DFT results

trigonal ordered Hg0.5Zn0.5S in P3m1, No. 156, uniaxial [0001] strain of +1.6%
functional: PW91
energy difference ΔE with respect to the unstrained lattice: 1.416 meV atom⁻¹
axial stress under uniaxial loading (tensile positive): 1.244 GPa